Ge(100)-p(2×2) + 9.4 Cl/nm², adsorbed on the bare buckled-dimer surface, 1.28 nm² cell | rev-vdW-DF2//r2SCAN+rVV10 (remark: a rebuilt layer, which a real surface needn't reach; r2SCAN+rVV10 missed its lab check on level shifts) | ΔV_vac relative to the unmodified surface, referenced to the bulk-like potential in the slab interior 1.51 eV